With HSE06, we obtain for the (Ge_{Al}–O_{i}) defect complex in α-Al2O3 (ground-state configuration in each charge state) (remark: not checked against measurements) a lowest principal value of the force dipole tensor at defect charge q = -1, Fermi level at the top of the valence band (positive when it dilates the crystal) of 6.4 eV, an intermediate principal value of the elastic dipole tensor (positive = expansive) for charge state -1, Fermi level at the VBM of 20.9 eV and an elastic dipole tensor, max. principal value (q = -1, E_F at VBM, > 0 for expansion) of 23.6 eV. Calculations on Ca on La's site next to F on O's site in rhombohedral LaAlO3 (R-3c) (in its lowest form at each charge) with HSEsol (remark: rough, as the host's stress is far from linear; depends on the cell's size; not checked against measurements) yield an algebraically smallest eigenvalue of P_ij, the elastic dipole tensor, in the 0 charge state (positive if the crystal expands) of -10.3 eV, an intermediate eigenvalue of the elastic dipole tensor in charge state 0 (positive for lattice expansion) of -8.5 eV and a largest principal value of the elastic dipole tensor in charge state 0 (positive for lattice expansion) of 13.6 eV. Calculations on Al on Ga's site next to interstitial N in wurtzite GaN (P63mc) (in its lowest form at each charge) with DD-r2SCAN (remark: not checked against measurements) yield a lowest principal value of the force dipole tensor at defect charge q = -1, Fermi level at the top of the valence band (positive when it dilates the crystal) of 6.5 eV, an intermediate principal value of the elastic dipole tensor (positive = expansive) for charge state -1, Fermi level at the VBM of 10.2 eV and an elastic dipole tensor, max. principal value (q = -1, E_F at VBM, > 0 for expansion) of 19.2 eV. With DD-r2SCAN, we obtain for Y on Hf's site next to interstitial H in HfZrO4 (Pc) (an ordered alloy, in its lowest form at each charge) (remark: the supercell may bias an open shell's anisotropy; not checked against measurements) a lowest principal value of the force dipole tensor at defect charge q = +1, Fermi level at the top of the valence band (positive when it dilates the crystal) of 9.8 eV, an intermediate principal value of the elastic dipole tensor (positive = expansive) for charge state +1, Fermi level at the VBM of 13.4 eV and an elastic dipole tensor, max. principal value (q = +1, E_F at VBM, > 0 for expansion) of 15.2 eV. With DD-r2SCAN, we obtain for the (C_{O}–Y_{Hf}) defect complex in monoclinic HfO2 (ground-state configuration in each charge state) (remark: the supercell may bias an open shell's anisotropy; not checked against measurements) a lowest principal value of the force dipole tensor at defect charge q = +2, Fermi level at the top of the valence band (positive when it dilates the crystal) of -2.1 eV, an intermediate principal value of the elastic dipole tensor (positive = expansive) for charge state +2, Fermi level at the VBM of 10.9 eV and an elastic dipole tensor, max. principal value (q = +2, E_F at VBM, > 0 for expansion) of 13.1 eV. Calculations on the (N_{C}–V_{Si}) defect complex in 3C-SiC (ground-state configuration in each charge state) with r2SCAN (remark: the spin is unsure; not checked against measurements) yield a lowest principal value of the force dipole tensor at defect charge q = -1, Fermi level at the top of the valence band (positive when it dilates the crystal) of -3.8 eV, an intermediate principal value of the elastic dipole tensor (positive = expansive) for charge state -1, Fermi level at the VBM of -3.8 eV and an elastic dipole tensor, max. principal value (q = -1, E_F at VBM, > 0 for expansion) of 6.4 eV. Calculations on the (Mg_{Ga}–Sn_{Ga}) defect complex in monoclinic Ga2O3 (ground-state configuration in each charge state) with HSE06 (remark: not checked against measurements) yield an algebraically smallest eigenvalue of P_ij, the elastic dipole tensor, in the 0 charge state (positive if the crystal expands) of 8.7 eV, an intermediate eigenvalue of the elastic dipole tensor in charge state 0 (positive for lattice expansion) of 10.1 eV and a largest principal value of the elastic dipole tensor in charge state 0 (positive for lattice expansion) of 11.0 eV. Calculations on Si on B's site next to a vacancy of B in cubic BAs (F-43m) (in its lowest form at each charge) with HSE06 (remark: not checked against measurements) yield a lowest principal value of the force dipole tensor at defect charge q = -2, Fermi level at the top of the valence band (positive when it dilates the crystal) of 8.3 eV, an intermediate principal value of the elastic dipole tensor (positive = expansive) for charge state -2, Fermi level at the VBM of 10.7 eV and an elastic dipole tensor, max. principal value (q = -2, E_F at VBM, > 0 for expansion) of 11.0 eV. Calculations on the (Al_{Si}–Al_{Si}) defect complex in sinoite (Si2N2O) (ground-state configuration in each charge state) with r2SCAN (remark: the supercell may bias an open shell's anisotropy; not checked against measurements) yield an algebraically smallest eigenvalue of P_ij, the elastic dipole tensor, in the 0 charge state (positive if the crystal expands) of 6.7 eV, an intermediate eigenvalue of the elastic dipole tensor in charge state 0 (positive for lattice expansion) of 13.4 eV and a largest principal value of the elastic dipole tensor in charge state 0 (positive for lattice expansion) of 16.3 eV.